Ti5WCuGe (space group Pmm2) by GGA-PBEsol => formation energy -0.22 eV/atom
Li6WN4 (space group P42/nmc) by DD-r²SCANH with spin-orbit coupling => computed band gap 5.11 eV
ScCoSi3 (space group Cmmm) by GGA-PBE => volume 15.3 Å³/atom
WMo4Te4Se6 (space group Cm) by GGA-PBEsol => formation energy -0.49 eV/atom
fergusonite SmNbO4 by r²SCAN => static dielectric constant 20.0; vs lab value: static permittivity 18.8 (ceramic, microwave frequency (GHz))
LiMgSi (space group F-43m) by r²SCAN => phonon-limited resistivity at 300 K along the best direction in r2SCAN 17.65 μΩ cm, ratio of the highest to the lowest resistivity by direction in r2SCAN 1, phonon-limited resistivity at 77 K by Ziman's formula in r2SCAN 2.26 μΩ cm, rise of the phonon-limited resistivity with temperature at 300 K in r2SCAN 0.384 % per K, Drude lifetime of the electrons at 300 K in r2SCAN 9.8 fs, plasma energy in r2SCAN 5.32 eV
CsAuP (space group C2/m) by HSE06 with spin-orbit coupling => excess of the least direct gap over the band gap by HSE06 with spin-orbit coupling 0.53 eV, narrowing of HSE06's band gap by spin-orbit coupling 0.02 eV
Ca3Al2P4 (space group C2/c) by r²SCAN => formation energy -1.19 eV/atom
KMo2SbO8 (space group P-1) by G0W0@r²SCAN (with r²SCAN's spin-orbit coupling added) => computed least direct gap by G0W0 with spin-orbit coupling 4.27 eV, computed excess of the least direct gap over the band gap by G0W0 with spin-orbit coupling 0.04 eV
SrZnSn2O6 (space group P-31m) by a calculation of effective masses (r²SCAN on HSE06's structure, without spin-orbit coupling) => hole mass in the lightest direction 4.11 mₑ, hole mass in the heaviest direction 11.23 mₑ, holes' distance to the next band at their edge 0.00 eV, electrons' least distance to the next band, among the states near their edge 3.68 eV, holes' least distance to the next band, among the states near their edge 0.00 eV
WNiP2 (space group P63/mmc), element: Ni by r²SCAN, harmonic => lowest optical phonon at Γ (negative if imaginary) by r2SCAN 90 cm⁻¹, highest phonon at Γ without the LO shift by r2SCAN 385 cm⁻¹, lowest phonon among the waves that double the cell (negative if imaginary) by r2SCAN 57 cm⁻¹, most imaginary phonon (negative, or 0 if there is none) by r2SCAN 0 cm⁻¹, top of the phonon spectrum by r2SCAN 434 cm⁻¹, mean phonon frequency by r2SCAN 259 cm⁻¹
Na2Ti5O11 (space group C2/m) by GGA-PBEsol => net magnetic moment 0.00 μB/atom